Compound & Method & Remark & Cahill-Pohl minimum thermal conductivity at 300 K [W/(m K)] & Cahill-Pohl minimum thermal conductivity at high temperature [W/(m K)] & Longitudinal speed of sound [km/s] & Transverse speed of sound [km/s] \\
\hline
amorphous As9Ge21Se70 & r2SCAN+rVV10 & a learned potential made the glass; its conductivities tend to be high & 0.24 & 0.24 & 2.07 & 1.11 \\
amorphous Sn0.31Zn0.3Si0.24Ga0.15O1.625 & r2SCAN+rVV10 & a learned potential made the glass & 0.99 & 1.1 & 5.30 & 2.77 \\
amorphous Al59Sc34Hf7 oxide & r2SCAN+rVV10 & a learned potential made the glass & 1.3 & 1.6 & 6.95 & 3.74 \\
amorphous Hf0.7Ba0.3O1.7 & r2SCAN+rVV10 & a learned potential made the glass & 0.70 & 0.75 & 4.08 & 2.10 \\